Calculated properties

Compound, Space group, System, Functional, Remark, net magnetic moment μ [μB/atom]
rhombohedral ScGdO2, No. 166, -, DFT (r2SCAN), -, 1.75
tetragonal VNi2AgS4, No. 111, -, OFR2, -, 0.24
trigonal CrWTiC3, No. 156, at the lattice parameters of TiWTaC3, N12, -, 0.31
Mg2EuAs2, P-3m1, "-1.5% biaxial strain in the (0001) plane, other dimensions held", DFT (PBEsol), -, 1.40
cubic Cd4Mo, No. 229, -, DFT (r2SCAN), -, 0.72
tetragonal PbMnAg2Se4, No. 121, -, WC, doubtful: it relaxed to a cell whose proportions differ from the given one's by over 8%, 0.39
cubic FeAlSr6O2, No. 225, -0.5% uniaxial strain parallel to [111], BEEF-vdW, -, 0.10
tetragonal Ga2NiCo, No. 123, -, DFT (PBEsol), -, 0.15
tetragonal NiPtCo2, No. 139, "-3% (100) biaxial strain, out-of-plane dimension fixed", DFT (PBEsol), -, 1.10
orthorhombic Ni5Sc, No. 65, -, vdW-DF-cx, -, 0.16
AlB2-type CrB2, P6/mmm, -, SOGGA, -, 0.15
orthorhombic CoCaOS, No. 36, shear strain of +3% between the [010] and [100] directions, hybrid DFT (HSE06), -, 0.00